First-principles data

intermetallic Pd₂PtBi(100) surface (#51) | r²SCAN | surface energy: 0.98 J/m2
Mg₈Cd₂₃SiSe₃₂ (#111) | HSEsol | theoretical band gap with spin-orbit coupling: 0.79 eV | density: 5.05 g/cm³ | energy above competing phases: 43 meV/atom
NaScP₂S₆ (#43) | r²SCAN | net magnetic moment: 0.00 μB/atom
Pb₃O₂Br₂ (#12) | r²SCAN+rVV10 | shear modulus: 13 GPa | Young's modulus: 34 GPa
Gd₂ZrO₅ (gadolinium zirconium oxide) (#14) | r²SCAN | theoretical band gap: 4.28 eV
intermetallic HfNiIr₂ (#123) | r²SCAN | bulk modulus: 262 GPa
ScAsTe (Pnma), (101) surface | HSE06, as a correction to r²SCAN+rVV10 | ionisation energy by HSE06 at the most stable face: 4.36 eV | electron affinity by HSE06: 3.81 eV
NaNi47Cu16 (I4/mmm) | r²SCAN | density: 9.13 g/cm³ | energy above competing phases: 87 meV/atom | cohesive energy: 4.32 eV/atom | states at Fermi level: 0.81 per eV per atom